DFT results

With HSE06 (partly with r2SCAN force constants) + T-matrix and Boltzmann transport, we obtain for carbon-site iodine in 3C-SiC (+1 charge state, 1 × 10²⁰ defects per cm³, excluding phonon scattering by free carriers) (remark: the same calculation in r2SCAN missed its lab check on dopants that give free carriers; the defect's scattering is probably a little low; from a small supercell, whose images affect the defect strongly) an average phonon-defect relaxation rate 1/τ at 2 THz, force-constant change only of 0.13 ns⁻¹, an average phonon-defect relaxation rate 1/τ at 3 THz, force-constant change only of 0.91 ns⁻¹, an average phonon-defect relaxation rate 1/τ at 4 THz, force-constant change only of 5.3 ns⁻¹, an average phonon-defect relaxation rate 1/τ at 6 THz, force-constant change only of 280 ns⁻¹, an average phonon-defect relaxation rate 1/τ at 8 THz, force-constant change only of 110 ns⁻¹ and an average phonon-defect relaxation rate 1/τ at 12 THz, force-constant change only of 110 ns⁻¹. With PBEsol (partly with r2SCAN force constants) + T-matrix and Boltzmann transport, we obtain for zinc-site gold in wurtzite ZnO (1×10²⁰ cm⁻³ defects in the +1 charge state, Au displaced from the lattice site on relaxation, without phonon–carrier scattering) (remark: the same calculation in r2SCAN missed its lab check on dopants that give free carriers; the defect's scattering is probably a little low; sensitive to a small gap between the defect's levels) an average phonon-defect relaxation rate 1/τ at 1.5 THz, force-constant change only of 2.2 ns⁻¹, an average phonon-defect relaxation rate 1/τ at 2 THz, force-constant change only of 9.8 ns⁻¹, an average phonon-defect relaxation rate 1/τ at 3 THz, force-constant change only of 44 ns⁻¹ and an average phonon-defect relaxation rate 1/τ at 4 THz, force-constant change only of 51 ns⁻¹. With HSE06 (partly with r2SCAN force constants) + T-matrix and Boltzmann transport, we obtain for interstitial F in α-Ga2O3 [R-3c] (charge -1, no free-carrier scattering, 1e20 defects/cm³) (remark: the same calculation in r2SCAN missed its lab check on dopants that give free carriers; the defect's scattering is probably a little low) an average phonon-defect relaxation rate 1/τ at 1.5 THz, force-constant change only of 0.75 ns⁻¹, an average phonon-defect relaxation rate 1/τ at 2 THz, force-constant change only of 2.3 ns⁻¹, an average phonon-defect relaxation rate 1/τ at 3 THz, force-constant change only of 15 ns⁻¹, an average phonon-defect relaxation rate 1/τ at 4 THz, force-constant change only of 54 ns⁻¹, an average phonon-defect relaxation rate 1/τ at 6 THz, force-constant change only of 72 ns⁻¹ and an average phonon-defect relaxation rate 1/τ at 8 THz, force-constant change only of 110 ns⁻¹. With r2SCAN + T-matrix and Boltzmann transport, we obtain for a gold interstitial defect in β-Si₃N₄ [P6₃/m] (+1 charge state, 1 × 10²⁰ defects per cm³, excluding phonon scattering by free carriers) (remark: this method missed its lab check on dopants that give free carriers; the defect's scattering is probably a little low; this method makes the pure crystal's conductivity far too high) an average phonon-defect relaxation rate 1/τ at 2 THz, force-constant change only of 0.55 ns⁻¹, an average phonon-defect relaxation rate 1/τ at 3 THz, force-constant change only of 12 ns⁻¹, an average phonon-defect relaxation rate 1/τ at 4 THz, force-constant change only of 7.4 ns⁻¹, an average phonon-defect relaxation rate 1/τ at 6 THz, force-constant change only of 22 ns⁻¹, an average phonon-defect relaxation rate 1/τ at 8 THz, force-constant change only of 18 ns⁻¹ and an average phonon-defect relaxation rate 1/τ at 12 THz, force-constant change only of 37 ns⁻¹.